Simulation summary

formula	space group	functional	remark	formation energy [eV/atom]
Cu2In3Bi2	C2/m, no. 12	optPBE-vdW	doubtful: it includes the strain energy of another functional's geometry	0.1
SnPd2Te3Se3	P3m1, no. 156	r2SCAN meta-GGA	-	-0.3
FeMg6Ge2	P-62m	GGA-PBEsol	-	0.0
Zn2SnSiAs4	I-4	HSE06 hybrid DFT	doubtful: it includes the strain energy of another functional's geometry	-0.3
TiV4Nb	F-43m, no. 216	PET-OMat-S (machine-learned potential)	-	0.0
Sc2Te2ClBr	Cm, no. 8	vdW-DF-cx	doubtful: it includes the strain energy of another functional's geometry	-1.6
V2WMoS8	Imm2	MACE-MPA-0 (machine-learned potential)	doubtful: it includes the strain energy of another functional's geometry	-0.8
Ta3W2Nb	Cmmm, no. 65	r2SCAN meta-GGA	doubtful: it includes the strain energy of another functional's geometry	-0.1
Hg3AsCl3	Pm, no. 6	HSE06 hybrid DFT	-	-0.5
AcInOS2	P4/nmm, no. 129	MS2	doubtful: it includes the strain energy of another functional's geometry	-1.9
Ru2PtPdNi4	Pmm2, no. 25	MACE-MPA-0 (machine-learned potential)	-	0.1
NbSn3Se8	P-3m1, no. 164	PET-OMat-S (machine-learned potential)	doubtful: it includes the strain energy of another functional's geometry	-0.4
HfIrSn	P-62m, no. 189	LAK	doubtful: it includes the strain energy of another functional's geometry	-0.7
NbRh8	I4/mmm, no. 139	PET-OMat-S (machine-learned potential)	-	-0.2
Zr2Te	Cmcm, no. 63	GGA-PBEsol	-	-0.6
Ta2Ni12Si7	P-3	MACE-MPA-0 (machine-learned potential)	-	-0.5